Calculated properties

DD-RSH-CAM run on MgZnO2 [Pmc21], Er on Zn's site, an ordered alloy finished: nearest-neighbour Er–O distance, charge state +1 = 2.11 angstrom, erbium displacement from the lattice site in the +1 charge state = 0.10 angstrom